Calculated properties

Q: What does HISS give for an interstitial C atom close to the interface between Al₂O₃ and 4H-SiC(0001) (a-Al₂O₃ on 4H-SiC(0001̄), C face, interface 2, 0.6 Å into the Al₂O₃, neighbours 1 C, 1 O at q = +2, 1 Al, 1 C, 1 O at q = -4) (remark: one site in one model; includes a wider rearrangement of the stack; not converged with the cell's size; the same calculation in HSE06 missed its lab check)?
A: The effective U for charge state -1 is -1.60 eV, the effective U for charge state -2 is 0.69 eV and the effective U for charge state -3 is -0.43 eV.